Computed values

According to DFT (LDA), a rhodium-for-niobium substitution in NbKO3 in Pm (1-in-6 replacement) (remark: doubtful: it includes the strain energy of another functional's geometry) has an energy of substitution of 8.00 eV.

According to SevenNet-0 (machine-learned potential), a fluorine-for-oxygen substitution in RuZrBa2O6 in I4/mmm (1-in-18 replacement) has an energy of substitution of -0.87 eV.

According to vdW-DF, a sulfur-for-oxygen substitution (2-fold site) in InWO4 in P2_1/c (1-in-16 replacement) (remark: doubtful: it includes the strain energy of another functional's geometry) has an energy of substitution of 3.26 eV.

According to rev-vdW-DF2, a platinum-for-copper substitution in CuAg5 in P-3m1 (1-in-4 replacement) (remark: doubtful: it includes the strain energy of another functional's geometry) has an energy of substitution of -0.40 eV.

According to DFT-PBEsol, a bismuth-for-tin substitution (6-fold site) in Sn4SbP2 in R-3m (1-in-16 replacement) has an energy of substitution of 0.19 eV.

According to PET-OMat-S (machine-learned potential), Pb substituting for Ga in Y4Cu2ZnGa in R-3m (1 in 4) has an energy of substitution of 0.36 eV.

According to DFT-r2SCAN, a copper-for-gallium substitution in hexagonal GaYO3 in P6_3cm (1-in-6 replacement) has an energy of substitution of 4.03 eV.

At the r2SCAN+rVV10 level, an antimony-for-bismuth substitution (site 2 of 2) in GeBi4Te7 in P-3m1 (1-in-12 replacement) shows an energy of substitution of 0.33 eV.

According to DFT-PBEsol, a sodium-for-aluminum substitution in CaTi2O4-type Al2MgO4 (1-in-12 replacement) has an energy of substitution of 8.07 eV.

At the r2SCAN+SOC level, a platinum-for-copper substitution in CuCoLa2C in P4/mmm (1-in-6 replacement) shows an energy of substitution of -1.89 eV.

According to r2SCAN+D3(BJ), Pb substituting for Ga in InGaSSe in C2/m (1 in 6) has an energy of substitution of 0.90 eV.

According to DFT-HSE06, a phosphorus-for-bismuth substitution in BiNiTe in P3m1 (1-in-9 replacement) has an energy of substitution of 0.37 eV.

At the r2SCAN+rVV10 level, a silver-for-nickel substitution (next to 6 Co, 4 Cr and 2 Ni) in Ni3Co3Cr2 in Pmmm (1-in-12 replacement) (remark: doubtful: it includes the strain energy of another functional's geometry) shows an energy of substitution of 1.53 eV.

According to MACE-MPA-0 (machine-learned potential), Te substituting for Sb in a sheet of SbSeO (1 in 10) (remark: doubtful) has an energy of substitution of 1.17 eV.

At the DFT-HSE06 level, Ag substituting for Zn in Rb4CdZnSn2 in C2/m (1 in 4) (remark: doubtful: it includes the strain energy of another functional's geometry) shows an energy of substitution of 0.50 eV.

At the rev-vdW-DF2 level, Bi substituting for Sn (site 2 of 2) in MgSn4Te5 in C2/m (1 in 12) (remark: doubtful: it includes the strain energy of another functional's geometry) shows an energy of substitution of 0.69 eV.